With HSE06@PBE, we obtain for a two-dimensional structure of SSeW a theoretical lowest direct band-gap energy E_dir of 2.416 eV.
With DFT-PBE, we obtain for NiAl (nickel monoaluminide) in P6̄m2, #187 (lattice parameters set to AgAl values) a magnetic moment per atom of 0.0 μB per atom.
Calculations on a two-dimensional structure of SnS₂ (stannic sulfide) (in-plane εxx = εyy = +1%) with DFT-PBEsol yield an EA of 5.3 eV.
Calculations on Ba₃In₂O₆ in I4/mmm, #139 with hybrid DFT (HSE06) yield a theoretical lowest direct band-gap energy E_dir of 2.838 eV.
With DFT (r2SCAN), we obtain for LaZn₂ in Imma, #74 (pressure: 4 GPa) a longest Zn–neighbour distance in the first coordination sphere of 2.661 Å and a relative volume change of -7.575 %.
Calculations on ordered In₀.₄Al₀.₆P₀.₆As₀.₄ in R3m, #160 with SCAN yield a reciprocal of the direction-averaged inverse hole effective mass of 0.268 m0.
Calculations on Sn2CGe in P-4m2 with DFT-PBEsol (remark: without LO-TO splitting) yield a highest phonon wavenumber at q = 0 (without LO–TO splitting) of 475 cm⁻¹.
Calculations on ordered Nb₀.₅Ta₀.₅C in P4/mmm, #123 with DFT-PBE (remark: without LO-TO splitting) yield a highest phonon wavenumber at q = 0 (without LO–TO splitting) of 603 cm⁻¹.